- Fe3 Mn1 Ni2 (space group No. 99): DFT (PBEsol) electronic DOS in a window of about ±0.2 eV centered on the Fermi energy 1.190 states/eV per atom, spin polarization ratio near the Fermi energy -45.91 %, maximum spin magnetic moment on a single atom 3.047 μ_B
- NbV4Mn5 (space group P4/mmm): DFT (r2SCAN) electronic DOS in a window of about ±0.2 eV centered on the Fermi energy 0.293 states/eV per atom
- Ir8 Pt1 (space group No. 139), (100) facet, film thickness 16.3 Å: HSE12s electronic DOS in a window of about ±0.2 eV centered on the Fermi energy 0.810 states/eV per atom
- Ag1 Al2 Cu4, film, in (100) orientation,, about 8 Å thick, orientation given in the ordered crystal's axes, with iridium in place of the outermost silver: hybrid DFT (HSE06) electronic DOS in a window of about ±0.2 eV centered on the Fermi energy 0.328 states/eV per atom
- Sc3Hf2N4 (space group C2/m), (001) surface, 20.2 Å film: HISS electronic DOS in a window of about ±0.2 eV centered on the Fermi energy 0.309 states/eV per atom
- Co1 Nb1 Ti2, film, in (110) orientation,, about 8 Å thick, orientation given in the ordered crystal's axes, with iridium in place of the outermost cobalt: DFT (PBEsol) electronic DOS in a window of about ±0.2 eV centered on the Fermi energy 1.090 states/eV per atom
- Al1 Sc5 Zn4 (space group No. 123), (101) facet, film thickness 9.7 Å: r²SCAN+rVV10 electronic DOS in a window of about ±0.2 eV centered on the Fermi energy 0.914 states/eV per atom
- Pt2 Sc3 (space group No. 164), (10-10) facet, film thickness 15.7 Å: DFT (LDA) electronic DOS in a window of about ±0.2 eV centered on the Fermi energy 0.816 states/eV per atom
- Ir4 Mg1 Sc5 (space group No. 123), (101) facet, film thickness 12.3 Å: r²SCAN-L electronic DOS in a window of about ±0.2 eV centered on the Fermi energy 0.555 states/eV per atom
- Ir8 Mo1, film, in (100) orientation,, thickness ≈ 8 Å, indexed as {110} in the underlying cubic cell, Co substituted for the outermost Ir: DFT (r2SCAN) electronic DOS in a window of about ±0.2 eV centered on the Fermi energy 1.000 states/eV per atom, spin polarization ratio near the Fermi energy -18.91 %, maximum spin magnetic moment on a single atom 2.132 μ_B
- Ba2As (space group Fm-3m), (110) surface, 10.9 Å film: r²SCAN+SOC electronic DOS in a window of about ±0.2 eV centered on the Fermi energy 0.691 states/eV per atom
- Nb1 W1 (space group No. 38): DFT (r2SCAN) electronic DOS in a window of about ±0.2 eV centered on the Fermi energy 0.633 states/eV per atom
- Ca1 Cu2 Mg2, film, in (010) orientation,, about 9 Å thick, orientation given in the ordered crystal's axes, with mercury in place of the outermost magnesium: DFT (PBEsol) electronic DOS in a window of about ±0.2 eV centered on the Fermi energy 0.548 states/eV per atom
- Co4 Ni3 (space group No. 71), (100) facet, film thickness 4.9 Å: r²SCAN+rVV10 electronic DOS in a window of about ±0.2 eV centered on the Fermi energy 0.835 states/eV per atom, spin polarization ratio near the Fermi energy -67.65 %, maximum spin magnetic moment on a single atom 2.098 μ_B
- Co1 Ni1 (space group No. 187), (11-20) facet, film thickness 7.4 Å: BEEF-vdW electronic DOS in a window of about ±0.2 eV centered on the Fermi energy 1.442 states/eV per atom, spin polarization ratio near the Fermi energy -82.38 %, maximum spin magnetic moment on a single atom 1.939 μ_B
- WCr2 (space group I4/mmm): DFT (r2SCAN) electronic DOS in a window of about ±0.2 eV centered on the Fermi energy 0.567 states/eV per atom, Fermi-surface average of v$_{F}$ 5.252 10⁵ m/s
- Ag2 Bi2 Sr1 (space group No. 129), (100) facet, film thickness 7.1 Å: hybrid DFT (HSE06) electronic DOS in a window of about ±0.2 eV centered on the Fermi energy 0.355 states/eV per atom
- Ag4 Cu1 Mg5 (space group No. 123): hybrid DFT (HSE06) electronic DOS in a window of about ±0.2 eV centered on the Fermi energy 0.234 states/eV per atom
- Hf5 N4 (space group No. 87), (100) facet, film thickness 10.6 Å: DFT (r2SCAN) electronic DOS in a window of about ±0.2 eV centered on the Fermi energy 0.473 states/eV per atom
- C3 Fe1 La3 (space group No. 63), (110) facet, film thickness 13.4 Å: hybrid DFT (HSE06) electronic DOS in a window of about ±0.2 eV centered on the Fermi energy 0.231 states/eV per atom, spin polarization ratio near the Fermi energy 28.09 %, maximum spin magnetic moment on a single atom 1.825 μ_B
- Al1 C1 Mo1 Ti1 (space group No. 186), (11-20) facet, film thickness 7.5 Å: hybrid DFT (HSE06) electronic DOS in a window of about ±0.2 eV centered on the Fermi energy 0.332 states/eV per atom
- PdAuSb2 (space group P-3m1), (10-10) surface, 14.7 Å film: MS-B86bl electronic DOS in a window of about ±0.2 eV centered on the Fermi energy 0.458 states/eV per atom
- Co4 Ga5 Rh1 (space group No. 123), (110) facet, film thickness 8.2 Å: DFT (PBEsol) electronic DOS in a window of about ±0.2 eV centered on the Fermi energy 0.704 states/eV per atom, spin polarization ratio near the Fermi energy -2.97 %, maximum spin magnetic moment on a single atom 0.122 μ_B
- B1 Ir1 N1 Sr1 (space group No. 129), (100) facet, film thickness 5.6 Å: DFT (PBEsol) electronic DOS in a window of about ±0.2 eV centered on the Fermi energy 0.361 states/eV per atom